Computed values

[r2SCAN meta-GGA] Zr6GaP2 in #189, (0001) plane strained biaxially by +3%, remaining dimensions unchanged: avg. NN distance rNN = 2.817 Å, shortest Ga–neighbor distance in the first coordination shell = 2.717 Å, longest Ga–X distance (X = first-shell neighbor) = 3.090 Å
[DFT (PBEsol)] BeMnO2 in #122, lattice parameters set to BeMgO2 values: avg. NN distance rNN = 1.734 Å, mean Mn-site bond distance (CN = 4) = 2.016 Å